Computed values

Calculations on the (11-20) facet of CdAl2O4 (R-3, #148) with DFT (r2SCAN) yield an ionization potential of 6.03 eV. Calculations on Mg2Cd3Se5 (I-4m2, #119) with r2SCAN, of the electrons alone, at long wavelengths yield a linear birefringence of 0.017 and a RI of 2.327. Calculations on the (101) facet of Sc3Te2Se2 (C2/m, #12) with DFT (r2SCAN) yield a work function of 3.87 eV. With DFT (r2SCAN), we obtain for the (112) surface of YCu2Si2 (I4/mmm) a work function of 4.38 eV. With r2SCAN+rVV10, we obtain for MgPt2Ge (Pnma, #62) a magnetic moment of 0.00 μB/atom. With AMSET without the carriers' screening of phonons (r2SCAN's bands fitted to HSE06's, with spin-orbit coupling), we obtain for ZnAl2GeN4 (I-42m, #121) a POP share of the total electron scattering rate at 600 K (pure crystal) of 93 %, a thermoelectric power factor (PF) anisotropy ratio, best/worst axis, with electron doping optimised for the best axis (AMSET, T = 600 K) of 1.3, an AMSET power factor at 600 K and optimal electron doping along the most favourable axis of 4.3 μW/(cm K²), an electron conductivity σ_n at 600 K (10¹⁹ electrons/cm³, AMSET) of 91 S/cm and a μ_e (n = 10¹⁹ cm⁻³, 600 K, AMSET) of 57 cm2/V·s. With Boltzmann transport at a constant relaxation time (r2SCAN's bands fitted to HSE06's, with spin-orbit coupling), we obtain for Ba4PdO6 (R-3c, #167) (temperature: 900, bands: hse06, doping: 19) a CRTA Seebeck coefficient α at 900 K for 10¹⁹ cm⁻³ electron doping of -614 μV K⁻¹, a conductivity effective mass m*_c for 10¹⁹ cm⁻³ n-type doping at 900 K of 5.42 m_e, a N_v*K* (n-type, 10¹⁹ cm⁻³, 900 K) of 0.6, a maximum n-type power factor at 900 K (τ = 10 fs) of 22.1 μW/(cm K²), a maximum n-type power factor along the best axis at 900 K (τ = 10 fs) of 28.2 μW/(cm K²) and an n-type power factor anisotropy at 900 K (best-axis peak over worst-axis value at the same doping) of 1.5. With Boltzmann equation in the hybrid HSE06, we obtain for LiBeAs (P4/nmm, #129) a κ_C/(κ_P + κ_C) at 300 K (phonon BTE, HSE06) of 1.77 %, a lattice thermal conductivity anisotropy ratio κ_max/κ_min at 300 K (BTE, HSE06) of 2.07, a lattice contribution to the thermal conductivity at 300 K, minimized over direction (Boltzmann equation, HSE06 hybrid functional) of 5.10 W/m-K, an average phonon broadening relative to mode frequency at 300 K from the BTE with the HSE06 hybrid functional of 2.87 % and a HSE06 lattice thermal conductivity κ_lat at 300 K, averaged over x, y and z of 8.74 W/m-K. Calculations on Pb5Zr3Ti2O15 (Cm, #8) with r2SCANh yield a calculated min. direct gap of 3.84 eV, a calculated E_g^SOC of 3.62 eV, a volumetric mass density of 7.95 g cm⁻³ and a signed distance to the hull of all other phases (positive above) of 36 meV per atom. With DFT (r2SCAN), we obtain for columbite CdNb2O6 a bulk modulus of 143 GPa. Calculations on CaCoN (P42/mmc) with DFT (r2SCAN) yield a Λ at κ_cum/κ_L = 0.5 (r2SCAN phonon BTE, 300 K) of 25.7 nm and a 4ph scattering rate Γ_4ph normalised by the total rate for heat-carrying modes at 300 K (BTE with r2SCAN force constants) of 5.6 %. Calculations on SnGe2O6 (P42/mnm, #136) with hybrid DFT (HSE06) yield a calculated min. direct gap of 3.29 eV. With DFT (r2SCAN), we obtain for Cu2ZnSiTe2Se2 (C2) a modulus of elasticity of 75 GPa. With DFT (r2SCAN), we obtain for Mg2RuSi2 (C2/m, #12) an average volume per atom of 16.8 Å^3/atom. With r2SCAN+D4, we obtain for Bi2O2(TeO3) (Aem2, #39) a volumetric mass density of 7.90 g cm⁻³ and a signed distance to the hull of all other phases (positive above) of -18 meV per atom. Experiment gives it a density of 7.78 g/cm³ (smirnite, specific gravity). Calculations on Sr3Ga3N5 (P-1, #2) with DFT (r2SCAN) yield a magnetic moment of 0.00 μB/atom.